Simulation summary

Q: What does DFT-r2SCAN give for an O atom (bonded to 3 In; 3.32 Å from the defect) at interstitial H (charge +1; as a hydroxyl; nearest metals Ga at 2.5 Å, Zn at 2.7 Å, In at 2.9 Å, Ga at 3.0 Å and In at 3.0 Å) in InGaZnO4 (amorphous, low density, 5.24 g/cm³) (remark: such values missed their lab check; a learned potential made the glass)?
A: The C_Q (e²qQ/h) of ¹⁷O is 5.50 MHz and the η_Q is 0.42.